Simulation summary

According to revPBE, the (100) CoNiGeSi surface (P21) (13.5 Å thick film) has a density of states within about 0.2 eV of the Fermi level of 0.529 states/eV per atom.

At the DFT (PBEsol) level, lead at the zirconium position in Zr2CSe (R-3m) (1 out of 14) shows a density of states within about 0.4 eV of the Fermi level of 0.300 states/eV per atom.

At the DFT (PBE) level, the (100) surface of LaNi2Ge2 (I4/mmm) (8.3 Å film) (remark: doubtful: it includes the strain energy of another functional's geometry) shows a surface energy of 1.19 J/m2.

According to DFT (PBEsol), Mg2CdC3N6 (C2/m) has a bulk modulus of 101 GPa.

According to rev-vdW-DF2, a slab cut parallel to the (11-20) plane of HfWC (≈8 Å thick, Hf → Zr substitution at the outermost Hf sites) has a work function of 3.59 eV.

According to DFT (PBE), the (100) CeFeCoP2 surface (I-4m2) (5.6 Å thick film) (remark: doubtful) has a work function of 3.87 eV.

According to r2SCAN meta-GGA, the (100) surface of Ni3IrGe2Si2 (I4mm) (6.9 Å film) (remark: doubtful: it includes the strain energy of another functional's geometry) has a surface energy of 1.10 J/m2.

At the DFT (PBEsol) level, the (11-20) Na2MnN2 surface (P-3m1) (7.4 Å thick film) shows a mean distance to the nearest neighbour of 2.010 Å, a distance between the film's outermost nuclei of 7.623 Å and a shortest distance between two atoms of 1.675 Å.

According to DFT (PBEsol), SnGeSi2O8 (Pm) has an electron effective mass of 0.33 m_e.

At the DFT (PBE) level, a 2D sheet of In4Ga2SeS5 shows an energy of mixing from In2GaSe3 and In2GaS3 as such sheets of -0.520 meV/atom.

At the DFT (PBE) level, the (100) face of umangite (Cu3Se2) (9.4 Å thick film) shows a work function of 5.30 eV.

According to DFT (PBE), Ga4Al4SiGe3O20 (P1) has a formation energy of -2.22 eV/atom.

At the r2SCAN meta-GGA level, SnGeO4 (Cmmm) shows a calculated band gap of 1.83 eV.

At the PBE+D3(BJ) level, the (110) bcc gold surface (6.9 Å thick film) (remark: doubtful: it includes the strain energy of another functional's geometry) shows a surface energy of 1.37 J/m2. Experimentally, Au (Fm-3m) has a mean surface energy of 1.39 J/m² (polycrystal).

According to DFT (PBE), a slab cut parallel to the (100) plane of Pd2InSb (~8 Å thick, indexed on the ordered crystal's axes, outermost In replaced by Au) has a mean distance to the nearest neighbour of 2.720 Å, a height between the outermost atoms of 5.457 Å and a distance from a replaced site to the nearest atom of the rest of the film of 2.817 Å.

According to optB88-vdW, a neutral vacancy on the zinc sublattice in zinc aluminum sulfide (Fd-3m) (28-atom supercell, referenced to the pure elements) (remark: doubtful: it includes the strain energy of another functional's geometry) has a formation energy of 3.53 eV.